[a calculation of effective masses (r2SCAN on HSE06's structure, without spin-orbit coupling)] Ti3GeO8 (Immm): energy of the lowest opposite-spin conduction state above the conduction band minimum = 0.00 eV, energy separation to the next conduction band at the CBM = 0.69 eV, closest approach in energy of the top valence band to the next lower band around the VBM = 0.53 eV, lowest hole effective mass in any crystal direction = 1.54 m_e, maximum eigenvalue of the hole effective-mass tensor = 2.43 m_e, magnitude of the exchange splitting of the valence band edge = 0.00 eV